Within r²SCAN, an O atom (bonded to 2 Ga and 2 Zn; to 2 Ga and 1 Zn without the defect; 2.88 Å from the defect) at an O vacancy (charge 0; the missing O was bonded to 1 In, 1 Ga and 1 Zn; nearest metals In at 1.4 Å, Ga at 1.4 Å, Zn at 2.6 Å, Zn at 3.4 Å and Zn at 3.5 Å) in reduced-density amorphous InGaZnO4 (ρ = 5.24 g cm⁻³) (remark: not checked against measurements; a learned potential made the glass; with the core hole its sign may differ) is found to have an initial-state O 1s core-level binding energy shift relative to the O average in the defect-free film of 0.74 eV and an initial-state ΔBE(O 1s) vs. the same atom without the defect of 0.32 eV.